Computed values

Task: estimate the r2SCAN+rVV10 result for CsAu3Se2 (P-3m1) (T = 300 K).
Answer: ω at 50% κ_ph accumulation (100 nm grains) 21 cm⁻¹ and ω at 90% κ_ph accumulation (100 nm grains) 59 cm⁻¹

Task: estimate the r2SCAN+U result for Ti3V2O9 (C2/c) (T = 600 K).
Answer: ω at 50% κ_ph accumulation (100 nm grains) 96 cm⁻¹ and ω at 90% κ_ph accumulation (100 nm grains) 292 cm⁻¹

Task: estimate the r2SCAN meta-GGA result for cubic perovskite BaSnO3 (T = 600 K).
Answer: ω at 50% κ_ph accumulation (100 nm grains) 132 cm⁻¹ and ω at 90% κ_ph accumulation (100 nm grains) 309 cm⁻¹

Task: estimate the r2SCAN meta-GGA result for Gd2O3 (R-3c) (T = 600 K).
Answer: ω at 50% κ_ph accumulation (100 nm grains) 67 cm⁻¹ and ω at 90% κ_ph accumulation (100 nm grains) 164 cm⁻¹

Task: estimate the r2SCAN+U result for Cr3B7O13Br (F-43c) (T = 300 K).
Answer: ω at 50% κ_ph accumulation (100 nm grains) 80 cm⁻¹ and ω at 90% κ_ph accumulation (100 nm grains) 539 cm⁻¹

Q: What does r2SCAN+U give for columbite-type NiV2O6 (T = 600 K)?
A: The ω at 50% κ_ph accumulation (100 nm grains) is 90 cm⁻¹ and the ω at 90% κ_ph accumulation (100 nm grains) is 288 cm⁻¹.

Task: estimate the r2SCAN+rVV10 result for BaAl2S4 (I422) (T = 300 K).
Answer: ω at 50% κ_ph accumulation (100 nm grains) 92 cm⁻¹ and ω at 90% κ_ph accumulation (100 nm grains) 274 cm⁻¹

Q: What does r2SCAN+rVV10 give for Sr4BiAsO (I4mm) (T = 600 K)?
A: The ω at 50% κ_ph accumulation (100 nm grains) is 48 cm⁻¹ and the ω at 90% κ_ph accumulation (100 nm grains) is 326 cm⁻¹.

Q: What does r2SCAN meta-GGA give for Sr2Mn3Sb2O2 (I4/mmm) (at 300 K)?
A: The ω at 50% κ_ph accumulation (100 nm grains) is 68 cm⁻¹ and the ω at 90% κ_ph accumulation (100 nm grains) is 208 cm⁻¹.

Q: What does r2SCAN meta-GGA give for TiRuIrAl (F-43m) (T = 300 K)?
A: The ω at 50% κ_ph accumulation (100 nm grains) is 113 cm⁻¹ and the ω at 90% κ_ph accumulation (100 nm grains) is 290 cm⁻¹.

Q: What does r2SCAN+rVV10 give for SnSeS (P6_3mc) (T = 600 K)?
A: The ω at 50% κ_ph accumulation (100 nm grains) is 64 cm⁻¹ and the ω at 90% κ_ph accumulation (100 nm grains) is 118 cm⁻¹.

Task: estimate the r2SCAN meta-GGA result for Ag2AlBO4 (I-4) (T = 600 K).
Answer: ω at 50% κ_ph accumulation (100 nm grains) 164 cm⁻¹ and ω at 90% κ_ph accumulation (100 nm grains) 450 cm⁻¹